According to ωB97M-V/SMD//B3LYP-D4 with no outer waters, [Al(C₈H₄O₄)(H₂O)₄]+ (solvent: water) (octahedral, singlet, ligand bound by 2 carboxyl O; ligand, in any protonation state: phthalate) has an IAO charge on Al of 1.50 e, an intrinsic atomic orbital charge on the phthalate ligand of -1.37 e, a mean IAO partial charge on the H₂O ligands of 0.22 e and a highest IAO charge on any H atom of 0.454 e.